Q: What does DFT (r2SCAN) give for Mg at the Σ3 (112)[1-10] symmetric tilt grain boundary (coherent twin) in bcc Mo (substituting for Mo, 1.37 solute atoms per nm²) (remark: the solute's site lies off the boundary plane)?
A: The shortest Mg-Mo contact is 2.72 Å, the Bader charge of the Mg solute is 1.55 e and the expansion normal to the boundary relative to the clean boundary is 0.01 Å.